First-principles data

4H-SiC, complex of a vacant C site and Si-site As (Vac_{C}–As_{Si}), 4H polytype, charge 0, spin 1/2, on the hexagonal site of Si and the quasi-cubic site of C, about Cs symmetry, nucleus: C with 4 Si at 1.87 to 1.91 Å, 4.8 Å from the atom with the most spin, mean of 2 alike | HSE06 | carbon-13 contact hyperfine coupling: 32.1 MHz | b(¹³C) (where A∥ = a + 2b): 3.55 MHz | net unpaired spin inside the atomic Voronoi polyhedron: 0.039 electrons | net s-electron spin within the atom's projector augmented-wave sphere: 0.005 electrons | p-orbital spin population in the atom's PAW sphere: 0.019 electrons